First-principles data

Calculations on Al6P3As2Sb (P3m1) (on the lattice of Ga6P3As2Sb) with DFT-PBE yield an average nearest-neighbor distance ⟨dNN⟩ of 2.438 Å and an average nearest-neighbor distance at the 4-coordinate Al site of 2.474 Å. With DFT-PBEsol, we obtain for CoNiIn (P3m1) (+3% biaxial strain in the (0001) plane, other dimensions held) an average nearest-neighbor distance ⟨dNN⟩ of 2.546 Å, a minimum first-shell distance around Co of 2.515 Å and a distance from Co to its farthest first-shell neighbor of 3.073 Å.